Computed values

| formula | space group | theory | result | experiment |
|---|---|---|---|---|
| La2O3 | R-3 | DFT-r2SCAN | energy above hull 102 meV/atom; cohesive energy 6.86 eV/atom; density 5.73 g/cm³ | La2O3 (P-3m1): cohesive energy 7.052 eV per atom (heats of formation); La2O3 (hexagonal, P-3m1): density 6.51 g/cm³ (X-ray) |
| Ti5Ni4In | P4/m | DFT-r2SCAN | states at the Fermi level per eV per atom of its element (Ti 3d) 0.98; states at the Fermi level per eV per atom of its element (Ni 3d) 0.35; states at the Fermi level per eV per atom of its element (In 5s) 0.022; states at the Fermi level per eV per atom of its element (In 5p) 0.31 | - |
| BaRhIrGa2 | P4/nmm | DFT-r2SCAN | wavelength (dip in reflectance) 610 nm; reflectance (dip in reflectance) 53 % | - |
| WB2 | Pmmn | DFT-r2SCAN | elastic constant (C11) 580 GPa; elastic constant (C12) 214 GPa; elastic constant (C13) 78.9 GPa; elastic constant (C22) 538 GPa; elastic constant (C23) 159 GPa; elastic constant (C33) 897 GPa | - |
| Ru2GaGe | P4/mmm | DFT-r2SCAN | mean Bader basin volume (Ru) 15.7 Å³; mean Bader basin volume (Ga) 11.0 Å³; mean Bader basin volume (Ge) 11.8 Å³ | - |
| LaYCu | I4mm | DFT-r2SCAN | interband ε2 (3 eV) 8.1; interband ε2 (5 eV) 6.1 | - |
| Li5Pd6Sn | Cmmm | DFT-r2SCAN | volume 13.8 Å³ per atom | - |
| PbC12N4H10Cl2 | P-1 | DFT-HSE06 | computed least direct gap 2.85 eV; computed band gap with spin-orbit coupling 2.78 eV; computed least direct gap with spin-orbit coupling 2.82 eV | - |
| CaAg3Ni4O12 | Im-3 | DFT-r2SCAN | mean spins with what they induce (Ni) 0.75 μB | - |
| C2H8N2O3 | Pna21 | r2SCAN+rVV10 | hole mass (along b) 36 m_e; hole mass (along a) 49 m_e | - |
| CrIrF6 | R-3 | r2SCAN+U | field gradient Vzz (Cr) -0.49 ×10²¹ V/m²; field gradient's asymmetry (Cr) 0.00; quadrupole coupling size (Cr) 1.76 MHz; highest NQR line (Cr) 0.880 MHz; field gradient Vzz (F) 16.7 ×10²¹ V/m²; field gradient's asymmetry (F) 0.40 | - |
| ScNi4B | P6/mmm | DFT-r2SCAN | shear modulus 85.2 GPa; Young's modulus 222 GPa; Poisson ratio 0.30; density 7.03 g/cm³; hydrostatic bulk modulus 187 GPa; universal anisotropy index 0.05 | - |
| Sr2Al3Ge | R-3m | DFT-r2SCAN | colour CIELAB (L*) 82; colour CIELAB (a*) 2; colour CIELAB (b*) 4; colour CIELAB (C*) 5 | - |
| Pd2As2O7 | C2/m | DFT-r2SCAN | electrons per atom (filled shells, O 2p) 4.9; band centre from the valence band top (filled shells, O 2p) -4.21 eV | - |
| TiV2O4 | Fd-3m | r2SCAN+U | electrons per atom (filled shells, Ti 3d) 2.0; band centre from the valence band top (filled shells, Ti 3d) -5.68 eV; electrons per atom (filled shells, V 3d) 3.5; band centre from the valence band top (filled shells, V 3d) -1.54 eV; electrons per atom (filled shells, O 2p) 5.0; band centre from the valence band top (filled shells, O 2p) -5.61 eV | - |
| Sr2AlUO6 | Fm-3m | r2SCAN+U | formation energy -3.43 eV per atom | - |